We ran DFT-r2SCAN on Cu<sub>2</sub>MgGe (No. 225) (lattice fixed to that of LiCu<sub>2</sub>Ge) and found that its DOS within ~0.2 eV of E<sub>F</sub> is 0.171 states/eV per atom and its mean Fermi velocity ⟨v<sub>F</sub>⟩ is 7.689 10⁵ m/s. We ran DFT-PBEsol on β-Sn (+2% biaxial strain in (001), no Poisson relaxation) and found that its DOS within ~0.2 eV of E<sub>F</sub> is 0.494 states/eV per atom, its mean Fermi velocity ⟨v<sub>F</sub>⟩ is 12.54 10⁵ m/s, its Drude plasma energy ħω_p averaged over directions is 9.045 eV, its ω<sub>p</sub> (basal plane) is 9.380 eV, its c-axis unscreened plasma energy is 8.336 eV and its directionally averaged resistivity–mean free path product is 8.287 10⁻¹⁶ Ω m². We ran revPBE on NiCoTa<sub>2</sub> (No. 47) (lattice fixed to that of W<sub>2</sub>CoNi) and found that its DOS within ~0.2 eV of E<sub>F</sub> is 0.823 states/eV per atom and its mean Fermi velocity ⟨v<sub>F</sub>⟩ is 4.379 10⁵ m/s. We ran DFT-PBEsol on NiAs-type NiTe (No. 194) and found that its DOS within ~0.2 eV of E<sub>F</sub> is 0.548 states/eV per atom, its G<sub>Hill</sub> is 38.19 GPa, its aggregate Young's modulus Y (VRH) is 103.5 GPa, its elastic constant C<sub>11</sub> is 180.6 GPa, its elastic constant C<sub>12</sub> is 101.4 GPa and its elastic constant C<sub>13</sub> is 82.27 GPa. When TaWMoRu (F-43m) is calculated with DFT-PBE, the DOS within ~0.2 eV of E<sub>F</sub> is 0.758 states/eV per atom and the mean Fermi velocity ⟨v<sub>F</sub>⟩ is 4.009 10⁵ m/s. When Ge<sub>2</sub>SiC (No. 115) (-3% axial strain in the [001] direction) is calculated with r2SCAN+D3(BJ), the DOS within ~0.2 eV of E<sub>F</sub> is 0.037 states/eV per atom. When AlCo<sub>2</sub>Ta (No. 123) is calculated with DFT (LDA), the DOS within ~0.2 eV of E<sub>F</sub> is 0.696 states/eV per atom and the mean Fermi velocity ⟨v<sub>F</sub>⟩ is 3.794 10⁵ m/s. When WVSi<sub>4</sub> (No. 65) (lattice fixed to that of TaWSi<sub>4</sub>) is calculated with LDA (VWN), the DOS within ~0.2 eV of E<sub>F</sub> is 0.349 states/eV per atom. We ran r2SCAN+SOC on MoSiAs (No. 129) and found that its DOS within ~0.2 eV of E<sub>F</sub> is 0.537 states/eV per atom. We ran revPBE on Al<sub>2</sub>RhIr (No. 123) and found that its DOS within ~0.2 eV of E<sub>F</sub> is 0.294 states/eV per atom and its mean Fermi velocity ⟨v<sub>F</sub>⟩ is 4.534 10⁵ m/s. When hcp Ru (at p = 9 GPa) is calculated with DFT-PBEsol, the DOS within ~0.2 eV of E<sub>F</sub> is 0.737 states/eV per atom, the mean Fermi velocity ⟨v<sub>F</sub>⟩ is 7.229 10⁵ m/s, the G<sub>Hill</sub> is 232.3 GPa, the aggregate Young's modulus Y (VRH) is 582.4 GPa, the elastic constant C<sub>11</sub> is 695.5 GPa and the elastic constant C<sub>12</sub> is 242.5 GPa. When Ru (P63/mmc) at ambient pressure is measured, the shear modulus is 172 GPa and the Young's modulus is 414 GPa (static). When Ru (hcp, P63/mmc) at ambient pressure is measured, the C12 is 187.8 GPa (single crystal, 298 K, adiabatic). When Ru (hexagonal, P63/mmc) at ambient pressure is measured, the C11 is 576.3 GPa (single crystal, 293 K, ultrasonic). When hcp La is calculated with DFT-PBEsol, the DOS within ~0.2 eV of E<sub>F</sub> is 1.841 states/eV per atom, the mean Fermi velocity ⟨v<sub>F</sub>⟩ is 3.557 10⁵ m/s, the Drude plasma energy ħω_p averaged over directions is 5.288 eV, the ω<sub>p</sub> (basal plane) is 5.106 eV, the c-axis unscreened plasma energy is 5.635 eV and the directionally averaged resistivity–mean free path product is 8.336 10⁻¹⁶ Ω m².